| Crystal | Space group | System | Functional | Shortest bond length of Nb at the dislocation core [Å] | Loewdin partial charge of the niobium atom at the dislocation core [e] | Distance from the dislocation core center to the most stable site [Å] | Voronoi excess volume of its most favourable core site before segregation [%] |
|---|---|---|---|---|---|---|---|
| Ta (tantalum metal) | Im-3m, cubic | substitutional Nb (Ta site) at the mixed-character 1/2⟨111⟩ dislocation with 71° between line and Burgers vector, b = 1/2⟨111⟩, line direction ⟨111⟩, slip plane (110), defect spacing of 8.5 Å along the line | PBEsol | 2.57 | 0.04 | 3.7 | -1.4 |